DFT results

At the ωB97M-V//ωB97X-D3(BJ) level, the gas-phase protolysis MoCl2F2 + HF → MoClF3 + HCl (remark: this method missed its lab check on transition metals' reaction enthalpies) shows a ΔH_rxn at 298 K of 8.3 kJ/mol, a reaction Gibbs free energy (T = 100 °C, p = 1 bar) of 7.9 kJ/mol, a reaction Gibbs free energy (T = 200 °C, p = 1 bar) of 7.7 kJ/mol, a reaction Gibbs free energy (T = 300 °C, p = 1 bar) of 7.5 kJ/mol and a reaction Gibbs free energy (T = 400 °C, p = 1 bar) of 7.3 kJ/mol.
According to r²SCAN on HSE06 geometries, the Ba-W pair (Ba_Hf–W_Hf) in monoclinic hafnia (charge -2, spin 1, about C1 symmetry, nucleus: Hf with 7 O at 1.93 to 2.48 Å, 3.53 Å from the atom with the most spin) (remark: hardly checked against measurements for such a metal; the isotropic part lacks core polarization) has an isotropic hyperfine coupling constant of ¹⁷⁷Hf of 5.28 MHz and a dipolar ¹⁷⁷Hf hyperfine coupling constant T (A∥ = a_iso + 2T) of 0.43 MHz.
At the optB88-vdW//rev-vdW-DF2 level, the reaction HCl* → Cl* + H* on Si-terminated Mo3Si(110) precovered with 11.8 N per nm² (1.35 nm² cell) (remark: the same calculation in rev-vdW-DF2 missed its lab check on clean surfaces' barriers; the surface itself rearranges; the layer rearranges into a higher form than its reference, and a lower one may exist; the layer has a lower arrangement that the search missed; counts from the reactant's rearranged layer; the top may be too high, as its layer is in a higher form than the reactant's; may include a further rebuilding of the surface; the barrier may be far too high, as the top wasn't joined to the reactant; no saddle, as the path falls straight to the products) shows a highest energy on the proposed pathway, referenced to products adsorbed on separate slabs of 3.69 eV.
According to HISS, a V_O–2F complex near the a-SiO2/β-Ga2O3(-201) interface (1.0 Å into the β-Ga2O3 from interface 1) (remark: one site in one model; not checked against measurements) has a passivation reaction energy (negative if exothermic) exchanging atoms with F2 molecules (Fermi level at mid-gap of β-Ga2O3) of -6.58 eV and a passivation reaction energy (negative if exothermic) from 2 HF, releasing H2 (Fermi level at mid-gap of β-Ga2O3) of -0.50 eV.
At the r²SCAN+rVV10 level, one W adatom on 0.25 ML N/Pt(111) (remark: not checked against measurements; the adatom is metastable, as it's lower once it enters or rearranges the surface; it may sink or react before it hops; the program warned about an electronic state; the added element's arrangement is assumed) shows a hopping barrier along the easiest diffusion direction of 1.370 eV.
According to RPBE on rescaled rev-vdW-DF2 geometries, inward diffusion of B at the Al/Co-terminated CoAl(110) surface (1.5 B atoms/nm², from its most stable site up to 2.15 Å deep to that 2.15 to 4.3 Å deep) (remark: not checked against measurements; run without spin, though it may be magnetic; a host atom moved far off its site; not the effective barrier, as the route passes a lower minimum that would trap the atom) has a saddle-point energy relative to the initial site, ZPE not included of 2.31 eV.
At the HSE06 on r²SCAN geometries level, an O atom (bonded to 1 In and 2 Ga; 1.70 Å from the defect) at interstitial H (charge -1; as a hydroxyl; nearest metals Ga at 2.4 Å, In at 2.6 Å, Ga at 2.6 Å, Ga at 2.9 Å and In at 3.2 Å) in amorphous indium-gallium oxide (1:5 In:Ga) (remark: such values missed their lab check; a learned potential made the glass; metals trap two of the electrons, and in HSE06 such forms are almost never as stable as charge +1; includes a lasting rearrangement of the glass) shows a ¹⁷O C_Q of 4.64 MHz.
At the RPBE//r²SCAN+rVV10 level, the etch step (*Si)2(*SiCl)SiCl + Br2(g) → (*Si)2SiBrCl + *SiBrCl (Br2 breaking the Si-Si dimer bond) on (2×1) Si(100) with one chlorine atom chemisorbed on each atom of the surface dimers (1.18 nm² cell) (remark: r2SCAN+rVV10 missed its lab check on barriers; a lower path may exist) shows a barrier height ΔE‡ above the adsorbed pre-reaction complex of 1.42 eV and a ΔE‡ measured from the separated reactants of 1.55 eV.